At the MACE-MPA-0 (machine-learned potential) level, NdMnO3 (Pm-3m) (remark: not the ground state) shows a GH of 90.29 GPa, a Young's modulus (Voigt–Reuss–Hill average) of 232.5 GPa, a single-crystal elastic constant C11 of 306.7 GPa, a single-crystal elastic constant C12 of 120.6 GPa, a single-crystal elastic constant C44 of 88.51 GPa and a Poisson's ratio from the Hill-averaged bulk and shear moduli of 0.288.
According to GGA-PBE, Cd2Se3TeZn2 (Pmm2, #25) (+1.2% shear strain between [001] and [010]) has a calculated E_gap of 0.39 eV.